tetragonal ordered MgSe<sub>0.25</sub>Te<sub>0.75</sub> [No. 115], +1.5% equibiaxial strain in (100), other strain components zero by PBEsol => average distance from each atom to its closest neighbor 2.740 Å, shortest Se nearest-neighbour distance 2.636 Å, longest Se bond length in the first coordination shell 2.646 Å